DFT results

Pt2PdPTe (space group #11) was studied in DFT-HSE06, where its theoretical band gap equals 0.00 eV.
NiCoHf2Si2Ge2 (space group #6) (Pm ordered phase, 50% dissimilar pairs) was studied in DFT-HSE06, where its theoretical band gap equals 0.00 eV.
Within PBEsol+D3, InBPSb (space group #156) ([1-100] axis strained uniaxially by -2.4%) is found to have a theoretical band gap of 0.00 eV.
HfSrSe3 (space group #63) was studied in M08-SO, where its theoretical band gap equals 3.25 eV.
Within PBEsol+DMFT, InPd2Pt (space group #123) is found to have a theoretical band gap of 0.00 eV.
Within evGW@r2SCAN, Bi2SSe2 (space group #12) (0.5 GPa) is found to have a theoretical band gap of 1.51 eV.
Within DFT-r2SCAN, CuRuCaSi2 (space group #119) ((001) in-plane biaxial strain of -1.5%, no out-of-plane cell relaxation) is found to have a theoretical band gap of 0.00 eV.
ZrAg2MgSe4 (space group #82) (+1.2% biaxial strain parallel to (001)) was studied in DFT-PBEsol, where its theoretical band gap equals 1.53 eV.